Calculated properties

r²SCAN run on Pa2Ni8CuSi (Pmmm) finished: shear modulus μ = 76 GPa, Young's modulus E = 201 GPa
r²SCAN run on Ho4PtAl (F-43m, #216) finished: shear modulus μ = 31 GPa, Young's modulus E = 82 GPa
PBEsol run on CaNiSi2 (Cmcm, #63) finished: shear modulus μ = 57 GPa, Young's modulus E = 144 GPa
r²SCAN run on Ti4CuAu3 (Pmma, #51) finished: shear modulus μ = 51 GPa, Young's modulus E = 136 GPa
r²SCAN+rVV10 run on Sn3MoTe3O2F16 (C2, #5) finished: shear modulus μ = 9 GPa, Young's modulus E = 25 GPa
r²SCAN+rVV10 run on indium bismuthide (P4/nmm, #129) finished: shear modulus μ = 17 GPa, Young's modulus E = 44 GPa
r²SCAN run on Cs2Rb2(BF4)2Te (R-3m, #166) finished: shear modulus μ = 2 GPa, Young's modulus E = 6 GPa
r²SCAN run on PaFe4B (P6/mmm, #191) finished: shear modulus μ = 73 GPa, Young's modulus E = 191 GPa
r²SCAN run on Hf5BN3 (R-3m, #166) finished: shear modulus μ = 93 GPa, Young's modulus E = 245 GPa
PBEsol run on SrHf2N3 (P-3m1, #164) finished: shear modulus μ = 142 GPa, Young's modulus E = 343 GPa
r²SCAN run on NaLi5Co8Al10 (P4mm) finished: shear modulus μ = 30 GPa, Young's modulus E = 69 GPa
r²SCAN+rVV10 run on copper aluminum telluride (Pca21, #29) finished: shear modulus μ = 16 GPa, Young's modulus E = 42 GPa
r²SCAN run on Ti4Co7Si4 (R3m, #160) finished: shear modulus μ = 115 GPa, Young's modulus E = 292 GPa
r²SCAN+rVV10 run on Li5RhPd4In6 (F-43m, #216) finished: shear modulus μ = 27 GPa, Young's modulus E = 73 GPa
r²SCAN run on Sr4Ti3Nb2O15 (R-3m, #166) finished: shear modulus μ = 116 GPa, Young's modulus E = 291 GPa
r²SCAN+rVV10 run on molybdenum(VI) dichloride dioxide (Cmc21, #36) finished: shear modulus μ = 15 GPa, Young's modulus E = 35 GPa
PBEsol run on ThTaC2 (Pnma, #62) finished: shear modulus μ = 122 GPa, Young's modulus E = 309 GPa
r²SCAN+U run on Co4B6O13 (I-43m, #217) finished: shear modulus μ = 94 GPa, Young's modulus E = 243 GPa
r²SCAN run on Ca2Mn2N3 (C2/m, #12) finished: shear modulus μ = 64 GPa, Young's modulus E = 160 GPa
r²SCAN+rVV10 run on CaCuGa6 (P4/mmm, #123) finished: shear modulus μ = 28 GPa, Young's modulus E = 75 GPa
r²SCAN run on TiTaN3 (R-3, #148) finished: shear modulus μ = 112 GPa, Young's modulus E = 295 GPa
r²SCAN+U run on Mg14FeCrO16 (Pmmm) finished: shear modulus μ = 118 GPa, Young's modulus E = 286 GPa
r²SCAN run on orthorhombic calcium titanium oxide (Pnma, #62) finished: shear modulus μ = 113 GPa, Young's modulus E = 283 GPa; vs observed: shear modulus = 104 GPa (perovskite, isotropic aggregate)
r²SCAN run on CsPaAs2 (P-3m1, #164) finished: shear modulus μ = 18 GPa, Young's modulus E = 47 GPa
PBEsol run on NbIr3Ga2 (C2/m, #12) finished: shear modulus μ = 130 GPa, Young's modulus E = 327 GPa
r²SCAN run on NiCu7 (Fm-3m) finished: shear modulus μ = 64 GPa, Young's modulus E = 170 GPa
r²SCAN run on CsSc22C17 (P-1, #2) finished: shear modulus μ = 58 GPa, Young's modulus E = 148 GPa
r²SCAN run on W2Pt5Cu2 (I4/mmm, #139) finished: shear modulus μ = 105 GPa, Young's modulus E = 278 GPa
PBEsol run on zirconium silicon sulfide (P4/nmm, #129) finished: shear modulus μ = 96 GPa, Young's modulus E = 235 GPa
r²SCAN run on ScTa3N6 (C2/m, #12) finished: shear modulus μ = 67 GPa, Young's modulus E = 179 GPa
r²SCAN+rVV10 run on MgBe3Te4 (P63mc, #186) finished: shear modulus μ = 28 GPa, Young's modulus E = 72 GPa
r²SCAN run on Ni8Zn3Ga3Sn10 (R3m, #160) finished: shear modulus μ = 41 GPa, Young's modulus E = 110 GPa